DFT results

r²SCAN predicts that Zn on the Ga site paired with a Li substitutional on Zn in monoclinic InGaZnO₄ (indium gallium zinc oxide) in #10 (chemically ordered cations, lowest-energy relaxed structure in each charge state) (remark: not checked against measurements) has a relaxation volume (charge -1, Fermi level at the valence band top) of 0.1 Å³ and a relaxation volume (charge -1, Fermi level at the conduction band bottom) of -3.0 Å³.

ωB97X-D3(BJ) gives the transition state of the gas-phase reaction Al(CH3CH(CH3)O)(CH3)2 + Si(NH2)(OSiH3)3 → Al(CH3)2(NH2) + Si(OSiH3)3(OCH(CH3)2) (singlet path, step 1 of 2; second reactant: a molecular model of an amino group on oxide; surface modeled: silicon oxynitride) a Si-O distance (bond that the reaction forms) of 2.37 Å and a Si-O Mayer bond order (bond that the reaction forms) of 0.21.

ωB97X-D3(BJ) gives gaseous WFCl2⁻ (quintet, anion of: dichlorofluorotungsten) (remark: a ground state's spin is unsure) a zero-point energy of 0.092 eV.

LAK on r²SCAN geometries gives an In atom (bonded to 4 O; to 5 O without the defect; 3.66 Å from the defect) at interstitial H (charge -1; as H on metal; nearest metals Ga at 1.6 Å, Zn at 1.9 Å, Ga at 2.5 Å, Zn at 3.2 Å and Zn at 3.5 Å) in amorphous InGaZnO_x (In/Ga/Zn molar ratio 1/3/6) (remark: such values missed their lab check, which had only other elements; a learned potential made the glass; usually not the lowest form at this charge) a quadrupole coupling C_Q of ¹¹⁵In of 241 MHz.

LC-ωPBE-D3(BJ)/SMD//B3LYP-D4 with no outer waters predicts that Cl⁻ coordination to aqueous [BiCl(H₂O)₇]²⁺ forming [BiCl₂(H₂O)₆]⁺ and releasing H₂O (remark: the same calculation in ωB97M-V/SMD missed its lab check; the method's mean absolute error on like measurements is 8.8 log units) has a log10 of the binding constant at 25 °C of 9.1.

r²SCAN predicts that the coincidence interface of Mo(110) with Si-terminated 3C-SiC(111) (periodic interface cell with 6:5 surface cells, 19.5° between the lattices, SiC strain 2.3% × 0.2%) (remark: an idealized interface) has a shortest Mo-C distance across the interface of 2.52 Å and a shortest Mo-Si distance across the interface of 2.52 Å.

ωB97X-D3(BJ) predicts that gaseous SiCl(NH2)⁻ (doublet, anion of: amidochlorosilicon) has a Hirshfeld charge on the Si atom of -0.30 e, a Hirshfeld charge on the Cl atom of -0.43 e, a Hirshfeld charge on the amido ligand of -0.27 e, a Hirshfeld spin population on the Si atom of 0.84, a Hirshfeld spin population on the Cl atom of 0.07 and a Hirshfeld spin population on the amido ligand of 0.09.

B2GP-PLYP-D3(BJ)//ωB97X-D3(BJ) gives the NH₂⁺ + B(NH₂)₂ + 2e⁻ fragmentation channel of gas-phase B(NH₂)₃ under electron impact (remark: not checked against measurements) a thermochemical threshold energy at 0 K of 16.37 eV.

HSE06-D3//r²SCAN+rVV10 predicts that atomic O adsorbed on α-cristobalite SiO2(101) with 2.4 OSiMe3 and 2.4 OH per nm² (coverage of 0.61 × 10¹⁴ cm⁻²) (remark: not checked against measurements; distant slab atoms move, so it may depend on the cell's size; one of several forms of this termination; at best metastable, as a reacted form is lower in r2SCAN+rVV10; a bond of the surface opens) has an adsorption energy (negative if bound) of -1.27 eV and an adsorption energy (against half a free O2 molecule) of 1.44 eV.

PBEsol + Boltzmann transport with electron-phonon scattering predicts that tetragonal Pt₂Si (platinum silicide) in #139 (remark: the same calculation in r2SCAN missed its lab check) has a phonon-limited resistivity at 295 K (along a) of 4.64 μΩ cm, a phonon-limited resistivity at 295 K (along c) of 3.34 μΩ cm, a phonon-limited resistivity at 295 K (from the conductivity's mean over directions) of 4.10 μΩ cm and an electron mean free path at 295 K, as ρλ over the phonon-limited resistivity of 30.8 nm.

DD-PBE0 predicts that interstitial O in amorphous In-Ga-Zn oxide (In:Ga:Zn = 1:2:1) (at a site where it rests at charge 0 as a peroxide ion, with O bonded to Zn at 2.04 Å, Zn at 2.04 Å, Zn at 2.05 Å, and O bonded to Ga at 2.01 Å, In at 2.20 Å, Fermi level at the conduction band minimum, against ½O2) (remark: a learned potential made the glass; not checked against measurements, and a related check on crystals missed; one site in one model) has a formation energy (charge 0) of 0.76 eV.

rev-vdW-DF2 gives the band of the antisymmetric Si-C stretch of C bonded to four Si (mixed with the motion of the slab's own bonds; twist of SiH2 bonded to C and Si; one mode per cell) at the reacting site after the step Si2H6(g) → Si2H5* + H* (at the two atoms of one dimer (bare Si and bare C)) on bare Si(001) slab with the (2×1) reconstruction (2.4 nm² surface cell) (remark: the product may have lower forms; less sure, as it couples to atoms that were held) a harmonic wavenumber of 614 cm-1.